amorphous InGaZnO4 (cooled at 3 K/ps), O atom (neighbours Ga at 1.82 Å (which has 4 O), Zn at 2.04 Å (4 O), In at 2.15 Å (5 O); 4.0 Å from the defect) at an O vacancy (charge 0; the missing O was bonded to 2 In and 1 Zn; nearest metals Zn at 1.6 Å, In at 1.9 Å, In at 1.9 Å, Ga at 3.3 Å and Zn at 3.6 Å) by r²SCAN (remark: such values missed their lab check; a learned potential made the glass) → quadrupole coupling C_Q of ¹⁷O 3.73 MHz, field-gradient asymmetry η 0.60